r2SCAN+rVV10 run on Cs2GeCl6 [Fm-3m] finished: rms displacement along one axis at 0 K (Cs) = 0.049 Å, rms displacement along one axis at 0 K (Ge) = 0.046 Å, rms displacement along one axis at 0 K (Cl) = 0.061 Å
r2SCAN meta-GGA run on Y2Si2O7 [P21/m] finished: rms displacement along one axis at 0 K (Y) = 0.036 Å, rms displacement along one axis at 0 K (Si) = 0.040 Å, rms displacement along one axis at 0 K (O) = 0.056 Å
r2SCAN meta-GGA run on tetragonal Na3MoO4Cl [P4/nmm] finished: rms displacement along one axis at 0 K (Na) = 0.068 Å, rms displacement along one axis at 0 K (Mo) = 0.038 Å, rms displacement along one axis at 0 K (O) = 0.068 Å, rms displacement along one axis at 0 K (Cl) = 0.060 Å
r2SCAN meta-GGA run on cubic Ge3N4 (germanium nitride) [I-43d] finished: rms displacement along one axis at 0 K (Ge) = 0.033 Å, rms displacement along one axis at 0 K (N) = 0.050 Å
r2SCAN meta-GGA run on double perovskite Ca2AlTaO6 finished: rms displacement along one axis at 0 K (Ca) = 0.048 Å, rms displacement along one axis at 0 K (Al) = 0.042 Å, rms displacement along one axis at 0 K (Ta) = 0.026 Å, rms displacement along one axis at 0 K (O) = 0.054 Å
r2SCAN meta-GGA run on monoclinic BaMg3(P2O7)2 [P2_1/c] finished: rms displacement along one axis at 0 K (Ba) = 0.037 Å, rms displacement along one axis at 0 K (Mg) = 0.052 Å, rms displacement along one axis at 0 K (P) = 0.040 Å, rms displacement along one axis at 0 K (O) = 0.056 Å
r2SCAN meta-GGA run on glaserite-type Cs3NaMo2O8 finished: rms displacement along one axis at 0 K (Cs) = 0.049 Å, rms displacement along one axis at 0 K (Na) = 0.076 Å, rms displacement along one axis at 0 K (Mo) = 0.043 Å, rms displacement along one axis at 0 K (O) = 0.078 Å
r2SCAN meta-GGA run on L12 MnPt3 finished: rms displacement along one axis at 0 K (Mn) = 0.041 Å, rms displacement along one axis at 0 K (Pt) = 0.028 Å